DFT results

HSE06 hybrid DFT predicts that LiLaScCd (F-43m) (remark: without LO-TO splitting) has a highest Γ-point phonon frequency of 281 cm⁻¹.
r2SCAN meta-GGA predicts that full-Heusler TiRu2Ge (+5.4% [110]/[001] shear strain) (remark: without LO-TO splitting) has a highest Γ-point phonon frequency of 265 cm⁻¹.